Calculated properties

Sn(NMe2)4 adsorbed on α-quartz SiO2(0001) with 9.7 geminal silanols per nm², coverage 0.70 per nm², intact by r²SCAN+rVV10 (remark: at best metastable, as a reacted form is lower in r2SCAN+rVV10) => shortest O-H···N hydrogen bond length, from surface H to acceptor N 1.65 Å, largest change in Sn–N bond distance upon adsorption 0.053 Å, largest change in C–N bond distance upon adsorption 0.021 Å, largest change in C–H bond distance upon adsorption -0.014 Å
hexagonal Os (P6$_3$/mmc, #194), free-standing (11$\bar{2}$0) slab, 1.1 nm thick,, 8 atomic layers, 300 K, current along [1-100] by RPBE on rescaled r²SCAN geometries (remark: not checked against measurements; the relaxation wasn't fully converged; functionals differ widely on its moments) => G$_{ball}$/W 10.3 G₀/nm, conductance per unit cross-section in the ballistic limit 0.722 ×10¹⁵ S/m², (G$_{bal}$/A)/(G$_{bal}$/A)_bulk 0.646, fraction of bulk conductivity at the same constant scattering time 0.211
gas-phase reaction [ZnH(SH)]2 → 2 ZnH(SH) by a collision-limit estimate on ωB97M-V//PBE0-D3(BJ) (remark: not checked against measurements) => common logarithm of an upper bound on the high-pressure-limit rate constant in s⁻¹ at 200 °C 8.7, common logarithm of an upper bound on the high-pressure-limit rate constant in s⁻¹ at 300 °C 10.3, common logarithm of an upper bound on the high-pressure-limit rate constant in s⁻¹ at 400 °C 11.4
diamond cubic Si (Fd-3m), interstitial C, neutral, 1e20 defects/cm³ by r²SCAN + T-matrix and Boltzmann transport (remark: this method missed its lab check; rough, as its electronic state depends on the k-points; rough, as an atom is too loosely held to be harmonic) => drop in κ$_{lat}$ at T = 300 K 59 %, Δ(1/κ) at 300 K 8.6 m K/kW
2H-MoS$_2$, molybdenum monovacancy, net spin 1 μB at charge -1 and 0 μB at charge -2 by DFT-HSE06 (remark: the spin is unsure; an unsure charge correction) => mass-weighted displacement ΔQ between charge states -1 and -2 1.69 amu^½ Å, max. atomic displacement, -1/-2 0.07 Å
gaseous NbI2, name: niobium diiodide by ωB97M-V//ωB97X-D3(BJ) (remark: not checked against measurements) => ionization energy without geometry relaxation 8.03 eV, adiabatic ionisation energy 7.73 eV, adiabatic electron affinity (AEA) 2.04 eV
CH2CNC(ads) → CH2C(ads) + CN(ads) on mixed-terminated (Co/Si) CoSi(100) by rev-vdW-DF2 => d$_{TS}$(N-C), breaking bond 2.36 Å, absolute value of the transition-state imaginary frequency, frozen slab 170 1/cm, net Bader charge of the adsorbate at the transition state -1.33 e, ZPE correction to the forward barrier -0.08 eV
formation of cyclo[CCH(O)CHCHCHCH]* and H* from cyclo[CCH(O)CH$_2$CHCHCH]* on the Ru(10$\bar{1}$1) facet by RPBE//rev-vdW-DF2 (remark: not checked against measurements) => reaction energy at infinite separation of the adsorbed species -0.36 eV
amorphous InGaZnO$_4$ cooled from the melt at 3 K/ps, mean spectrum of 8 random O atoms, defect-free, quenched sample 1, 1 eV broadening, energy scale calibrated to ZnO's measured peak by r²SCAN with half a core hole (remark: not checked against measurements; a learned potential made the glass) => height of the only peak in the O K-edge absorption cross-section 1.00 Mb
alpha-Al2O3 (R-3c), Cu on Al's site, neutral, 2 unpaired electrons, 1e20 defects/cm³, averaged over directions by PBEsol (partly with r²SCAN force constants) + T-matrix and Boltzmann transport (remark: the same calculation in r2SCAN missed its lab check; leaves out scattering by the defect's spin or reorientation) => thermal conductivity (lattice part, 200 K) 56.1 W/(m K), thermal conductivity (lattice part, 400 K) 22.8 W/(m K), thermal conductivity (lattice part, 600 K) 14.9 W/(m K)
Ne–Re pair (neutral atoms, isolated), lowest electronic state found, classical scattering by the repulsive part of the potential, by centre-of-mass energy by scalar-relativistic LDA (remark: not checked against measurements) => momentum transfer cross-section σ$_{mt}$ at a collision energy of 100 eV 3.28 Å², momentum transfer cross-section σ$_{mt}$ at a collision energy of 300 eV 1.96 Å², momentum transfer cross-section σ$_{mt}$ at a collision energy of 1000 eV 1.04 Å², momentum transfer cross-section σ$_{mt}$ at a collision energy of 3000 eV 0.519 Å²
gas-phase reaction Mo(SiH3)F5 → MoF5 + SiH3 by r²SCAN-D4//PBE0-D3(BJ) (remark: not checked against measurements) => reaction enthalpy for bond cleavage at 298 K 105.8 kJ mol⁻¹